Crystal & Symmetry & Method & Width of hyperbolic range [eV] & Mean interband ε2 from 800 to 2500 nm \\
\hline
LaYIn6 & P-6m2 & DFT (r2SCAN) & 0.00 & 60 \\
TiFe4Ga3 & Pmmm & DFT (r2SCAN) & 0.00 & 45 \\
Ca$_{2}$MgPt$_{4}$Si$_{3}$ & P$\bar{4}$m2 & DFT (r2SCAN) & 0.00 & 40 \\
Ti2MoRh9 & P4/mmm & DFT (r2SCAN) & 0.00 & 51 \\
AgGaAl$_{2}$ & C2/c & DFT (r2SCAN) & 0.00 & 63 \\
CaAu2GaSn & P4/nmm & DFT (r2SCAN) & 0.00 & 34 \\
Ba$_{3}$Pd$_{3}$Zn & Cmcm & DFT (r2SCAN) & 0.00 & 29 \\
Ba$_{6}$PdPt$_{2}$ & P$\bar{3}$1m & r²SCAN+rVV10 & 0.00 & 18 \\
La2MgIn & Pmmm & DFT (r2SCAN) & 0.00 & 39 \\
Sc4Ru2PtIn & R-3m & DFT (r2SCAN) & 0.00 & 51 \\
Ba$_{2}$Zn$_{4}$Ga$_{3}$Si & P$\bar{4}$m2 & DFT (r2SCAN) & 0.00 & 30 \\
LaSc$_{2}$Pd$_{2}$ & I4/mmm & DFT (r2SCAN) & 0.00 & 38 \\
Cu$_{2}$Al & Cmcm & DFT (r2SCAN) & 0.00 & 24 \\
Ba2SrSn2As4 & C2/m & r²SCAN+rVV10 & 0.70 & 6.3 \\
Mg$_{2}$RhAl$_{6}$ & P$\bar{3}$m1 & DFT (r2SCAN) & 0.00 & 49 \\
SrNiAsH & P4/nmm & DFT (r2SCAN) & 0.82 & 2.0 \\
Y3Ir7Zn2 & R-3m & DFT (r2SCAN) & 0.00 & 55 \\
Y$_{3}$Pd$_{2}$Zn & P4/mmm & DFT (r2SCAN) & 0.00 & 34 \\
RhSn$_{4}$ & I4$_{1}$/acd & DFT (r2SCAN) & 0.00 & 48 \\
Mg$_{5}$Ga & Amm2 & DFT (r2SCAN) & 0.00 & 83 \\
CaGa3 & P63/mmc & DFT (r2SCAN) & 0.00 & 41 \\
Y$_{3}$P$_{2}$Te & P$\bar{3}$m1 & DFT (r2SCAN) & 0.49 & 7.1 \\
LaAg$_{2}$GaGe & P4/nmm & DFT (r2SCAN) & 0.00 & 30 \\
CrPt$_{6}$Ga & P4/mmm & DFT (r2SCAN) & 0.00 & 40 \\